DFT results

tetragonal Y2Pt4AlSi3 (P-4m2) / r2SCAN meta-GGA / V_zz at the Y nucleus 3.78 ×10²¹ V/m² / EFG asymmetry (Y) 0.56 / V_zz at the Al nucleus -1.39 ×10²¹ V/m² / EFG asymmetry (Al) 0.00 / unsigned quadrupole coupling constant (QCC) of Al 4.92 MHz / position of the highest-frequency peak in the aluminum NQR spectrum 1.48 MHz
orthorhombic MgZrSn (Pnma) / r2SCAN meta-GGA / V_zz at the Mg nucleus -0.31 ×10²¹ V/m² / EFG asymmetry (Mg) 0.80 / unsigned quadrupole coupling constant (QCC) of Mg 1.48 MHz / position of the highest-frequency peak in the magnesium NQR spectrum 0.404 MHz / V_zz at the Zr nucleus -1.28 ×10²¹ V/m² / EFG asymmetry (Zr) 0.64
trigonal YScCF2 (P3m1) / r2SCAN meta-GGA / V_zz at the C nucleus -0.125 ×10²¹ V/m² / EFG asymmetry (C) 0.00
monoclinic BaCr(AsO4)2 (C2/m) / r²SCAN+U / V_zz at the Ba nucleus -14.9 ×10²¹ V/m² / EFG asymmetry (Ba) 0.12 / unsigned quadrupole coupling constant (QCC) of Ba 85.3 MHz / position of the highest-frequency peak in the barium NQR spectrum 42.7 MHz / V_zz at the Cr nucleus -6.88 ×10²¹ V/m² / EFG asymmetry (Cr) 0.96
RaGa2Sb2O7 (R32) / r2SCAN meta-GGA / V_zz at the Ra nucleus -5.13 ×10²¹ V/m² / EFG asymmetry (Ra) 0.00 / V_zz at the Ga nucleus -1.46 ×10²¹ V/m² / EFG asymmetry (Ga) 0.00 / unsigned quadrupole coupling constant (QCC) of Ga 6.04 MHz / position of the highest-frequency peak in the gallium NQR spectrum 3.02 MHz
HfTiNi2 (P21/m) / r2SCAN meta-GGA / V_zz at the Hf nucleus -5.82 ×10²¹ V/m² / EFG asymmetry (Hf) 0.29 / unsigned quadrupole coupling constant (QCC) of Hf 474 MHz / position of the highest-frequency peak in the hafnium NQR spectrum 101 MHz / V_zz at the Ti nucleus 1.46 ×10²¹ V/m² / EFG asymmetry (Ti) 0.56
monoclinic Sc6RuZn3 (P2_1/m) / r2SCAN meta-GGA / V_zz at the Ru nucleus 8.39 ×10²¹ V/m² / EFG asymmetry (Ru) 0.70 / unsigned quadrupole coupling constant (QCC) of Ru 93.4 MHz / position of the highest-frequency peak in the ruthenium NQR spectrum 26.0 MHz
tetragonal Sc8Te (I4/mmm) / r2SCAN meta-GGA / V_zz at the Te nucleus -3.96 ×10²¹ V/m² / EFG asymmetry (Te) 0.00
orthorhombic SmNiGe3 (Cmmm) / r2SCAN meta-GGA / V_zz at the Ni nucleus -3.81 ×10²¹ V/m² / EFG asymmetry (Ni) 0.01 / unsigned quadrupole coupling constant (QCC) of Ni 14.9 MHz / position of the highest-frequency peak in the nickel NQR spectrum 7.47 MHz
orthorhombic AgTa3O8 (Ibam) / r2SCAN meta-GGA / V_zz at the Ag nucleus -4.14 ×10²¹ V/m² / EFG asymmetry (Ag) 0.85
Pt2Zn (P2/m) / r2SCAN meta-GGA / V_zz at the Zn nucleus -2.12 ×10²¹ V/m² / EFG asymmetry (Zn) 0.71 / unsigned quadrupole coupling constant (QCC) of Zn 6.25 MHz / position of the highest-frequency peak in the zinc NQR spectrum 1.73 MHz
monoclinic InSI (P2_1/c) / r²SCAN+rVV10 / V_zz at the In nucleus -8.97 ×10²¹ V/m² / EFG asymmetry (In) 0.76 / unsigned quadrupole coupling constant (QCC) of In 167 MHz / position of the highest-frequency peak in the indium NQR spectrum 26.5 MHz / V_zz at the S nucleus -8.11 ×10²¹ V/m² / EFG asymmetry (S) 0.52